DFT results

We ran ωB97X-D3(BJ) on the gas-phase reaction MoOF4 + cyclo[NHSiH2NHSiH2] → MoO(cyclo[NSiH2NHSiH2])F3 + HF (second reactant: a molecular model of a silazane ring of two Si; surface modeled: silicon nitride) (remark: a structure keeps a stray imaginary mode) and found that its R_H–N (reacting bond in reactant 2) is 1.00 Å and its Mayer's bond order for the reacting hydrogen-nitrogen bond in the second-listed reactant is 0.96. When the product complex of the gas-phase silylation Al(N(CH3)2)3 + SiH4 → Al(N(CH3)2)2(SiH3) + HN(CH3)2 (singlet) is calculated with ωB97X-D3(BJ), the d(H–N) for the bond formed by the reaction is 1.02 Å and the H-N MBO (bond formed on reaction) is 0.94. When the gas-phase reaction Ru(C2H5)Cp(CO) + cyclo[NHSiH2NHSiH2] → RuH(cyclo[NSiH2NHSiH2])(C2H5)Cp(CO) (second reactant: a molecular model of a silazane ring of two Si; surface modeled: silicon nitride) is calculated with ωB97X-D3(BJ) (remark: a species has a lower, rearranged form), the r(H···N) in the product (cleaved bond) is 3.30 Å, the H-N Mayer BO (cleaved bond, product) is 0.00, the newly formed Ru–H bond distance in the product is 1.56 Å, the Mayer bond order between the newly bonded Ru and H atoms in the product is 0.75, the newly formed Ru–N bond distance in the product is 2.05 Å and the Mayer bond order between the newly bonded Ru and N atoms in the product is 0.64. We ran ωB97X-D3(BJ) on an intermediate of the gas-phase protolysis Si(CH3)3(N(CH3)2) + HI → SiI(CH3)3 + HN(CH3)2 (S = 0, reacting bonds present: only the original Si-N and the newly formed H-N) and found that its d(H–N) for the bond formed by the reaction is 1.08 Å and its H-N MBO (bond formed on reaction) is 0.70. We ran ωB97X-D3(BJ) on the activated complex in the gas-phase addition reaction between MoO₂I₂ and N₂H₄ that gives MoO(NH₂NH)(OH)I₂ (on the singlet potential energy surface) and found that its H-N distance (breaking bond) is 1.31 Å, its H-N Mayer bond order (breaking bond) is 0.38, its r_Mo–N (forming bond) is 2.15 Å, its Mayer bond index for the forming Mo-N bond is 0.99, its r_H–O (forming bond) is 1.19 Å and its Mayer bond index for the forming H-O bond is 0.53. When the gas-phase reaction NH3 + Si(OH)(OSiH3)3 → H2O + Si(NH2)(OSiH3)3 (second reactant: a molecular model of a lone silanol; surface modeled: silica) is calculated with ωB97X-D3(BJ), the first reactant's reacting H–N bond length is 1.01 Å, the MBO of the reacting H–N bond in reactant 1 is 1.00, the R_Si–O (reacting bond in reactant 2) is 1.63 Å, the Mayer's bond order for the reacting silicon-oxygen bond in the second-listed reactant is 1.34 and the q(Si) (Hirshfeld, reacting atom of reactant 2) is 0.61 e. We ran ωB97X-D3(BJ) on the gas-phase reaction CoCp(CO) + cyclo[NHSiH2NHSiH2] → CoH(cyclo[NSiH2NHSiH2])Cp(CO) (second reactant: a molecular model of a silazane ring of two Si; surface modeled: silicon nitride) (remark: a structure keeps a stray imaginary mode) and found that its R_H–N (reacting bond in reactant 2) is 1.00 Å and its Mayer's bond order for the reacting hydrogen-nitrogen bond in the second-listed reactant is 0.96. We ran ωB97X-V on the gas-phase reaction MoOF4 + Si(NH2)4 → Mo(NHSi(NH2)3)(OH)F4 (second reactant: a molecular model of an amino group; surface modeled: silicon nitride) (remark: a species has a lower, rearranged form) and found that its r(H···N) in the product (cleaved bond) is 2.61 Å, its H-N Mayer BO (cleaved bond, product) is 0.00, its newly formed Mo–N bond distance in the product is 1.93 Å, its Mayer bond order between the newly bonded Mo and N atoms in the product is 1.20, its newly formed H–O bond distance in the product is 1.05 Å and its Mayer bond order between the newly bonded H and O atoms in the product is 0.76.